DFT results

With ωB97X-D3(BJ), we obtain for the prereaction complex for gas-phase formation of Ni(PH2)Cl and HCl from NiCl2 and PH3 by protonolysis (total spin 1) a d(Ni–Cl) for the bond broken by the reaction of 2.13 Å, a MBO(Ni–Cl) for the bond broken during the reaction of 0.97, a d(H–P) for the bond broken by the reaction of 1.41 Å, a MBO(H–P) for the bond broken during the reaction of 0.96, a separation of the nickel and phosphorus atoms between which the reaction forms a bond of 2.32 Å and a Ni-P MBO (bond formed on reaction) of 0.66.
Calculations on the reactant complex of the gas-phase ligand exchange NiH(tmeda)Cl + BH3 → NiH2(tmeda) + BH2Cl (triplet; tmeda: tetramethylethylenediamine) with ωB97X-V yield a d(Ni–Cl) for the bond broken by the reaction of 2.26 Å, a MBO(Ni–Cl) for the bond broken during the reaction of 0.75, a d(B–H) for the bond broken by the reaction of 1.26 Å, a MBO(B–H) for the bond broken during the reaction of 0.77, a separation of the nickel and hydrogen atoms between which the reaction forms a bond of 1.93 Å and a Ni-H MBO (bond formed on reaction) of 0.20.